DFT results

delafossite CuInO$_{2}$ (R$\bar{3}$m) by PBE (remark: doubtful: the gap is so narrow that the bands may be inverted) -> m$_{e}$* 0.49 mₑ
wurtzite MgSe (P63mc) by PBE -> m$_{e}$* 0.20 mₑ